Computed values

Hf3Ni2Si3(131) surface [Cmcm, no. 63], NSP calculation
functional: r2SCAN meta-GGA
WF: 4.36 eV

Pt4Si(111) surface [P4/nmm, no. 129]
functional: r2SCAN meta-GGA
WF: 5.22 eV

InZr3(112) surface [I4/mmm, no. 139]
functional: r2SCAN meta-GGA
WF: 4.11 eV

Er2Ho3Se6(10-1) surface [C2/m, no. 12]
functional: r2SCAN+rVV10
WF: 2.87 eV

LaNi4Si(201) surface [Cmmm, no. 65], NSP calculation
functional: r2SCAN meta-GGA
WF: 3.73 eV

Ba3Ge2Te6(0001) surface [R-3c, no. 167]
functional: r2SCAN meta-GGA
WF: 4.21 eV

Co2GeHf(110) surface [Fm-3m, no. 225]
functional: r2SCAN meta-GGA
WF: 4.14 eV

A15 GeNb3(310) surface [Pm-3n, no. 223]
functional: r2SCAN+rVV10
WF: 4.04 eV

Al13Ti7(115) surface [P4/mmm, no. 123]
functional: r2SCAN meta-GGA
WF: 4.44 eV

FeSi2Tb2(20-1) surface [C2/m, no. 12]
functional: r2SCAN meta-GGA
WF: 2.62 eV

Mg3Hf4Co4Cu3Sb7 [Imm2], (010) surface, no spin
functional: r2SCAN meta-GGA
WF: 4.16 eV

N2TiZr(10-10) surface [P63/mmc, no. 194]
functional: r2SCAN meta-GGA
WF: 2.94 eV

AuTiW2(112) surface [P42/mmc, no. 131]
functional: r2SCAN meta-GGA
WF: 4.29 eV

Zr3Ni [Pnma], (111) surface, no spin
functional: r2SCAN meta-GGA
WF: 3.32 eV

Mg5PbPd5Rh(100) surface [I-4m2, no. 119]
functional: r2SCAN meta-GGA
WF: 4.07 eV

B7Ga2HfMgSc2(0001) surface [R-3m, no. 166]
functional: r2SCAN meta-GGA
WF: 4.56 eV

FeNiP(001) surface [Pnma, no. 62]
functional: r2SCAN meta-GGA
WF: 4.50 eV

Ge3NiPr(131) surface [Cmmm, no. 65], NSP calculation
functional: r2SCAN meta-GGA
WF: 3.86 eV

Au4BaY4(010) surface [Immm, no. 71]
functional: r2SCAN meta-GGA
WF: 1.90 eV

Hf2LuN2(01-18) surface [R-3m, no. 166]
functional: r2SCAN meta-GGA
WF: 2.70 eV

Lu3AlN [Pm-3m], (110) surface
functional: r2SCAN meta-GGA
WF: 2.85 eV

ThCu2Ge2 [I4/mmm], (116) surface
functional: r2SCAN meta-GGA
WF: 3.90 eV

Au15Cu2In2Nb(32-1) surface [C2/m, no. 12]
functional: r2SCAN meta-GGA
WF: 4.94 eV

AgBa3Cu5Li(001) surface [P21/m, no. 11]
functional: r2SCAN meta-GGA
WF: 2.08 eV